DFT results

1T-TaS$_2$, vanadium-on-tantalum substitution, 1 in 9 | r²SCAN+D3(BJ) | density of states within about 0.4 eV of the Fermi level: 0.380 states/eV per atom | spin polarisation near the Fermi level: -0.41 % | net spin moment of the cell: 2.156 μB | largest spin moment on one atom: 1.878 μB
Pd5HgAs (P4/mmm), Co substituting for Pd (12-fold site), 1 in 20 | r²SCAN (remark: doubtful) | density of states within about 0.4 eV of the Fermi level: 0.364 states/eV per atom | spin polarisation near the Fermi level: -6.61 %
Ti$_5$In$_2$N$_3$ (R$\bar{3}$m) | r²SCAN-L | density of states within about 0.4 eV of the Fermi level: 0.537 states/eV per atom
fcc Cu, tin substitutional, 1 in 27 | r²SCAN+SOC | density of states within about 0.4 eV of the Fermi level: 0.303 states/eV per atom
NbRhSi (Pnma), neutral rhodium vacancy, 24-atom cell | GGA-PBEsol | density of states within about 0.4 eV of the Fermi level: 0.496 states/eV per atom
VRh$_3$ (Pm$\bar{3}$m), antimony-on-vanadium substitution, 1 in 8 | r²SCAN+SOC | density of states within about 0.4 eV of the Fermi level: 0.683 states/eV per atom
tetragonal YC$_2$ (I4/mmm) | BEEF-vdW | density of states within about 0.4 eV of the Fermi level: 0.270 states/eV per atom
Pt$_2$Sn$_3$ (P6$_3$/mmc), scandium-on-tin substitution (10-fold site), 4.17% Sc | HSE | density of states within about 0.4 eV of the Fermi level: 0.264 states/eV per atom
Mg2AuZn3 (Fmmm) | GGA-PBEsol | density of states within about 0.4 eV of the Fermi level: 0.276 states/eV per atom
Y$_2$NiSi$_3$ (P6/mmm) | r²SCAN-L | density of states within about 0.4 eV of the Fermi level: 0.374 states/eV per atom
Sr$_2$Ti$_2$AsSbOF$_2$ (I4mm), chlorine-on-oxygen substitution, 1 in 4 | GGA-PBEsol | density of states within about 0.4 eV of the Fermi level: 0.410 states/eV per atom
La8As5P (I-4) | rev-vdW-DF2 | density of states within about 0.4 eV of the Fermi level: 0.820 states/eV per atom
2H-NbS$_2$ (P6$_3$/mmc), bismuth-on-sulfur substitution, 1 in 16 | HSE12s (remark: doubtful: the cells may differ in a second way, such as a distortion that only some of them made, so their differences needn't come from the stated change) | density of states within about 0.4 eV of the Fermi level: 0.453 states/eV per atom
Ti$_3$SiGe$_2$ (P6$_3$/mmc), manganese-on-titanium substitution (next to 6 Ge), 1 in 18 | GGA-PBEsol | density of states within about 0.4 eV of the Fermi level: 0.455 states/eV per atom | spin polarisation near the Fermi level: 6.03 % | net spin moment of the cell: 2.834 μB | largest spin moment on one atom: 2.649 μB
Rh$_7$Al (Fm$\bar{3}$m) | r²SCAN | density of states within about 0.4 eV of the Fermi level: 0.937 states/eV per atom
ordered Ta$_{0.5}$Nb$_{0.5}$C (R3m), oxygen-on-carbon substitution (site 2 of 8), 12.5% O | LAK | density of states within about 0.4 eV of the Fermi level: 0.340 states/eV per atom
HfCrSi (Pnma), tantalum-on-hafnium substitution, 1 in 8 | GGA-PBEsol | density of states within about 0.4 eV of the Fermi level: 0.743 states/eV per atom
Ti$_2$ZrCo$_3$ (P4/mmm) | HSE | density of states within about 0.4 eV of the Fermi level: 0.531 states/eV per atom
Hf$_2$AlGe$_4$ (P$\bar{4}$m2), manganese-on-hafnium substitution, 1 in 8 | GGA-PBEsol | density of states within about 0.4 eV of the Fermi level: 0.326 states/eV per atom | spin polarisation near the Fermi level: 11.47 % | net spin moment of the cell: 2.007 μB | largest spin moment on one atom: 2.487 μB
SrFe$_2$In$_3$ (Cmcm), copper-on-iron substitution, 1 in 8 | r²SCAN (remark: not the ground state) | density of states within about 0.4 eV of the Fermi level: 0.519 states/eV per atom | spin polarisation near the Fermi level: -39.26 % | net spin moment of the cell: 18.93 μB | largest spin moment on one atom: 2.972 μB
Sr$_2$SnSb$_2$ (P4/mbm) | r²SCAN-L | density of states within about 0.4 eV of the Fermi level: 0.543 states/eV per atom
ZrTi$_2$Al$_5$ (I4/mmm), germanium-on-aluminum substitution (next to 8 Al and 4 Zr), 1 in 25 | vdW-DF-C09 | density of states within about 0.4 eV of the Fermi level: 0.524 states/eV per atom
Ti5Si (R32), neutral Si vacancy, 24-atom cell | rev-vdW-DF2 | density of states within about 0.4 eV of the Fermi level: 1.180 states/eV per atom
Mg$_6$CuGa$_2$ (P$\bar{6}$2m) | GGA-PBEsol | density of states within about 0.4 eV of the Fermi level: 0.364 states/eV per atom
Nb$_3$V$_2$C$_2$N$_3$ (P3m1), molybdenum-on-niobium substitution (site 1 of 3), 1 in 12 | r²SCAN+SOC | density of states within about 0.4 eV of the Fermi level: 0.478 states/eV per atom
Ca4Ni3Bi8 (P-4m2), neutral Bi vacancy (site 1 of 4), 30-atom cell | optB88-vdW (remark: doubtful: the cells may differ in a second way, such as a distortion that only some of them made, so their differences needn't come from the stated change) | density of states within about 0.4 eV of the Fermi level: 0.598 states/eV per atom
Bi2IrSc4 (C2/c, monoclinic), Cu-on-Ir substitution, 1 in 4 | DFT-LDA | density of states within about 0.4 eV of the Fermi level: 0.744 states/eV per atom
Ti$_2$TaW$_2$N$_5$ (P3m1), phosphorus-on-nitrogen substitution (next to 3 Ta and 3 Ti), 1 in 20 | r²SCAN+SOC | density of states within about 0.4 eV of the Fermi level: 0.406 states/eV per atom
Zr$_3$VIn$_2$C$_2$ (P3m1), phosphorus-on-carbon substitution (next to 3 V and 3 Zr), 1 in 8 | HSE (remark: doubtful: the cells may be in different spin or electronic states, so their differences needn't come from the stated change) | density of states within about 0.4 eV of the Fermi level: 0.298 states/eV per atom | net spin moment of the cell: 2.535 μB
SrCa4Ag2 (P21/m), neutral Ag vacancy (next to 6 Ca and 3 Sr), 28-atom cell | r²SCAN | density of states within about 0.4 eV of the Fermi level: 0.852 states/eV per atom
WPtCu (P4/nmm), neutral hydrogen interstitial, 54-atom cell | HISS | density of states within about 0.4 eV of the Fermi level: 0.244 states/eV per atom
Mg$_2$ScCu (C2/m), lithium-on-magnesium substitution (12-fold site), 1 in 16 | HSE | density of states within about 0.4 eV of the Fermi level: 0.560 states/eV per atom